Computed values

OSG (SiCOH) with two methyl groups per three Si atoms (modeled as Si$_{27}$C$_{18}$O$_{45}$H$_{54}$), reaction Si-O + HCl → Si-Cl + H-O of one molecule with one Si-O bond, with the unreacted molecule near a typical 1.62 Å bond between the Si to be attacked (4 O neighbors) and the leaving O (2 Si neighbors, bond angle 139°) by r2SCAN+rVV10 (remark: the glass is a bond-switching model) → distance from the attacked Si to the leaving O 1.62 Å, distance from the attacked Si to the molecule's Cl 5.97 Å, distance from the molecule's Cl to the transferred H 1.30 Å, distance from the leaving O to the transferred H 5.59 Å
loss of one H atom from adsorbed AlH$_{2}$(CH$_{2}$CHCH$_{2}$) to the Al/Rh-terminated RhAl(110) surface, leaving AlH(CH$_{2}$CHCH$_{2}$)* and H* by r2SCAN+rVV10//rev-vdW-DF2 (remark: this method puts whole depositions too far uphill) → reaction energy (each species adsorbed separately) -0.13 eV